Computed values

Q: What does r2SCAN give for the (110) surface of PaSO (space group F-43m) (4.2 Å film)?
A: The surface energy γ is -0.1 J/m².

Q: What does PBEsol give for the (110) surface of NaBi (space group P4/mmm) (4.9 Å film) (remark: doubtful: it includes the strain energy of another functional's geometry)?
A: The surface energy γ is 0.3 J/m².

Q: What does rev-vdW-DF2 give for the (11-20) surface of titanium tantalum silicide (TiTaSi2) (space group R-3m, rhombohedral) (7.2 Å film) (remark: doubtful: it includes the strain energy of another functional's geometry)?
A: The surface energy γ is 2.1 J/m².

Q: What does MACE-MPA-0 (machine-learned potential) give for a B31 nickel monosilicide(001) slab (13.7 Å film)?
A: The surface energy γ is 1.9 J/m².

Q: What does r2SCAN give for a BaBrPYb(11-20) slab (space group R3m, rhombohedral) (4.4 Å film) (remark: doubtful: it includes the strain energy of another functional's geometry)?
A: The surface energy γ is 0.6 J/m².

Task: estimate the PBEsol result for the (001) surface of KI (space group Fm-3m) (7.0 Å film).
Answer: surface energy γ 0.1 J/m²
In the lab, it shows a surface energy of 0.139 J/m² ((001) face, extrapolated to 0 K, cleavage or contact angle).

Q: What does MACE-MPA-0 (machine-learned potential) give for the (100) surface of palladium nickel silicide (PdNiSi2) (space group Pmn21, orthorhombic) (8.5 Å film)?
A: The surface energy γ is 1.5 J/m².

Q: What does PET-OMat-S (machine-learned potential) give for the (100) surface of titanium vanadium oxide (TiVO4) (space group I-4m2, tetragonal) (5.7 Å film)?
A: The surface energy γ is 0.6 J/m².

Q: What does MACE-MPA-0 (machine-learned potential) give for the (10-10) surface of titanium copper antimonide (TiCuSb) (space group P63/mmc, hexagonal) (7.8 Å film)?
A: The surface energy γ is 0.8 J/m².

Q: What does PET-MAD-S 1.6 (machine-learned potential) give for the (10-10) surface of gallium aluminum nitride (GaAl5N6) (space group P31m, trigonal) (14.1 Å film)?
A: The surface energy γ is 2.5 J/m².

Task: estimate the SevenNet-l3i5 (machine-learned potential) result for the (010) surface of HfZr2N3 (space group Immm) (4.5 Å film).
Answer: surface energy γ 1.3 J/m²

Q: What does PBE give for the (010) surface of hafnium niobium carbide (Hf5NbC6) (space group C2/m, monoclinic) (9.8 Å film)?
A: The surface energy γ is 3.5 J/m².